- RbIBrCl [No. 8]: r2SCAN+rVV10 formation energy -1.2 eV atom⁻¹
- ordered CaGa1.5Al0.5 [No. 187]: r²SCAN formation energy -0.5 eV atom⁻¹
- AgSb2Se3Cl [No. 12]: r2SCAN+rVV10 formation energy -0.4 eV atom⁻¹
- Nb8Li3Na5O24 [No. 146], NM calculation: r²SCAN formation energy -2.7 eV atom⁻¹
- ZnIr3Mg2 [No. 194]: r²SCAN formation energy -0.3 eV atom⁻¹
- TlCu2Sr2 [No. 166]: PBEsol formation energy -0.1 eV atom⁻¹
- lithium calcium germanate [No. 121]: r²SCAN formation energy -2.4 eV atom⁻¹
- Rb2OsRe2O12 [I41/a]: r²SCAN formation energy -1.7 eV atom⁻¹
- Th2S [No. 166]: r²SCAN formation energy -1.1 eV atom⁻¹
- TaCo2P3 [P-6m2]: r²SCAN formation energy -0.6 eV atom⁻¹
- AcGaF6 [R-3m]: r2SCAN+rVV10 formation energy -3.8 eV atom⁻¹
- RbNbP2O8 [No. 148]: r²SCAN formation energy -2.6 eV atom⁻¹
- lithium tin trichloride [No. 161]: r2SCAN+rVV10 formation energy -1.6 eV atom⁻¹
- LiCuAs [F-43m]: r²SCAN formation energy -0.3 eV atom⁻¹
- SnBiTe [No. 164]: r²SCAN formation energy -0.1 eV atom⁻¹
- indium monosulfide [No. 61]: r2SCAN+rVV10 formation energy -0.7 eV atom⁻¹; vs experiment: InS (Pnnm): formation enthalpy = -33 kcal/mol, or -0.716 eV/atom (298 K)